Simulation summary

PBEsol run on B1 Co2 La1 Sn2 [P4/mmm, #123], using the LaCo2Ga2B cell parameters finished: density of states N(E) averaged over approximately E_F ± 0.2 eV = 0.722 states/eV per atom, DOS spin polarization near E_F = -53.77 %, maximum atom-resolved spin moment = 0.544 Bohr magnetons
PBEsol run on Cu1 Fe1 O6 Sr2 [R-3, #148], using the Sr2FeAuO6 cell parameters finished: density of states N(E) averaged over approximately E_F ± 0.2 eV = 0.618 states/eV per atom, DOS spin polarization near E_F = -42.51 %, maximum atom-resolved spin moment = 2.392 Bohr magnetons
LDA run on ordered YSe0.5S0.5 [R3m, #160] finished: density of states N(E) averaged over approximately E_F ± 0.2 eV = 0.177 states/eV per atom
r2SCAN run on Mo1 Ta2 Zn1 [P4/mmm, #123] finished: density of states N(E) averaged over approximately E_F ± 0.2 eV = 0.356 states/eV per atom, direction-averaged Drude plasma frequency = 3.633 eV, basal-plane Drude plasma energy ħω_p = 3.621 eV, c-axis Drude plasma frequency = 3.657 eV, direction-averaged ρλ = 20.32 10⁻¹⁶ Ω m², in-plane ρλ product = 20.36 10⁻¹⁶ Ω m²
LDA (VWN) run on S1 Se1 Sn4 Te4 [P2/m, #10] (remark: doubtful) finished: density of states N(E) averaged over approximately E_F ± 0.2 eV = 0.527 states/eV per atom
LAK run on C1 N3 Ta2 V2 [Pm, #6] finished: density of states N(E) averaged over approximately E_F ± 0.2 eV = 0.518 states/eV per atom
HSE06 run on AgGeSb [P63mc] (remark: doubtful) finished: density of states N(E) averaged over approximately E_F ± 0.2 eV = 0.294 states/eV per atom
WC run on Co3 Ru3 Ta1 Ti1 [P4mm, #99] finished: density of states N(E) averaged over approximately E_F ± 0.2 eV = 1.196 states/eV per atom
N12-SX run on hafnium monosilicide [Cmcm, #63] finished: density of states N(E) averaged over approximately E_F ± 0.2 eV = 0.188 states/eV per atom, average v_F = 6.535 10⁵ m/s
r2SCAN run on C3 Ta5 Ti1 [R3, #146] finished: density of states N(E) averaged over approximately E_F ± 0.2 eV = 0.404 states/eV per atom
r2SCAN run on TaMn4Ru [F-43m], +1% biaxial strain in the (111) plane finished: density of states N(E) averaged over approximately E_F ± 0.2 eV = 0.889 states/eV per atom, strain-induced change in total energy = 3.862 meV/atom, half-trace of the in-plane stress tensor (compression negative) = 5.024 GPa
optB88-vdW run on Hf1 In1 Zr1 [P4/nmm, #129] finished: density of states N(E) averaged over approximately E_F ± 0.2 eV = 0.908 states/eV per atom
PBEsol+SOC run on Cu2 Ge1 O6 Sn1 [Pmm2, #25] (remark: not the ground state) finished: density of states N(E) averaged over approximately E_F ± 0.2 eV = 0.298 states/eV per atom, maximum atom-resolved spin moment = 0.504 Bohr magnetons, maximum on-site orbital magnetic moment (absolute value) = 0.046 Bohr magnetons
PBEsol+U run on Mo1 O6 Ra2 Y1 [Fm-3m, #225] finished: density of states N(E) averaged over approximately E_F ± 0.2 eV = 0.347 states/eV per atom
HSE06 run on P1 Pt5 Sc1 [P4/mmm, #123] finished: density of states N(E) averaged over approximately E_F ± 0.2 eV = 0.127 states/eV per atom, G_H = 77.60 GPa, Young's modulus E in the Hill approximation = 209.3 GPa, C11 = 328.9 GPa, C12 = 215.7 GPa, C13 = 148.9 GPa
HSE06 run on Ni3InAl2 [P4/mmm] finished: density of states N(E) averaged over approximately E_F ± 0.2 eV = 0.269 states/eV per atom
PBEsol run on beta-ditantalum hydride finished: density of states N(E) averaged over approximately E_F ± 0.2 eV = 0.505 states/eV per atom, average v_F = 5.384 10⁵ m/s, direction-averaged Drude plasma frequency = 6.096 eV, direction-averaged ρλ = 8.533 10⁻¹⁶ Ω m²
HSE06 run on In3 Pd2 [P-3m1, #164], +1% uniaxial strain parallel to [11-20] finished: density of states N(E) averaged over approximately E_F ± 0.2 eV = 0.233 states/eV per atom, strain-induced change in total energy = 0.559 meV/atom, axial stress under uniaxial loading (tensile positive) = 1.048 GPa
r2SCAN+SOC run on TaCu3 [Pm-3m], on the lattice of VCu3 finished: density of states N(E) averaged over approximately E_F ± 0.2 eV = 1.278 states/eV per atom
PBEsol run on In1 Pt1 Zn1 Zr1 [F-43m, #216] finished: density of states N(E) averaged over approximately E_F ± 0.2 eV = 0.411 states/eV per atom, average v_F = 5.585 10⁵ m/s, G_H = 37.13 GPa, Young's modulus E in the Hill approximation = 102.6 GPa, C11 = 163.7 GPa, C12 = 134.3 GPa
TASK run on Cu2 Pb1 Se4 Zn1 [I-42m, #121] finished: density of states N(E) averaged over approximately E_F ± 0.2 eV = 0.282 states/eV per atom
PBEsol+SOC run on Co1 Pt1 Ru1 W1 [Pmmm, #47] finished: density of states N(E) averaged over approximately E_F ± 0.2 eV = 0.782 states/eV per atom, maximum atom-resolved spin moment = 0.473 Bohr magnetons, maximum on-site orbital magnetic moment (absolute value) = 0.008 Bohr magnetons
r2SCAN run on Au3 Cu5 [Cmmm, #65], biaxially strained by +1.2% in the (001) plane finished: density of states N(E) averaged over approximately E_F ± 0.2 eV = 0.270 states/eV per atom, strain-induced change in total energy = 1.609 meV/atom, half-trace of the in-plane stress tensor (compression negative) = 1.434 GPa
SOGGA run on Pt3 Ti2 [C2/m, #12] finished: density of states N(E) averaged over approximately E_F ± 0.2 eV = 0.817 states/eV per atom